First-principles data

r2SCAN run on ferroelectric LiTaO3 in R3c, #161, interstitial copper (Cu_i) (remark: the guest may have taken a host atom's site; this charge state isn't settled) finished: Bader charge of the Cu atom (defect charge +5) = 1.55 e
r2SCAN run on tetragonal HfSiO4 in I41/amd, #141, interstitial copper (Cu_i) finished: Bader charge of the Cu atom (defect charge +3) = 1.25 e, Bader charge of the Cu atom (defect charge +2) = 1.13 e, Bader charge of the Cu atom (defect charge +1) = 0.68 e, Bader charge of the Cu atom (defect charge -1) = -0.08 e